DFT results

Q: What does HSE06 give for an Al vacancy near the interface of SiO2 on the polar faces of Al0.25Ga0.75N (0.6 Å into the Al0.25Ga0.75N from interface 1, the metal face, (0001), of Al0.25Ga0.75N against SiO2, at a site bonded to 3 N + 1 O) (remark: one site in one model; this method missed its lab check)?
A: The isotropic N-14 hyperfine coupling constant of the atom with the largest spin density, charge state -2 is 33.5 MHz.

Task: estimate the HSE06 result for nitrogen substituting for oxygen together with added hydrogen near the amorphous Al$_{2}$O$_{3}$/amorphous InGaZnO$_{4}$ interface (2.7 Å into the amorphous InGaZnO4 from interface 2) (remark: one site in one model; the passivant doesn't stay bonded at the defect; this method missed its lab check).
Answer: isotropic N-14 hyperfine coupling constant of the atom with the largest spin density, charge state +5 40.8 MHz